First-principles data

PBEsol gives CsRbCu2BrCl3 in Cm an incompressibility of 25 GPa.
PET-OMat-S (machine-learned potential) gives MnNbPt2 in P4/mmm an incompressibility of 188 GPa.
PBEsol gives CsRbLi4P2 in Pmm2 an incompressibility of 22 GPa.
When SrSe (Fm-3m) is measured, the bulk modulus is 46.7 GPa (298 K, isothermal). r2SCAN gives rock-salt SrSe in Fm-3m an incompressibility of 45 GPa.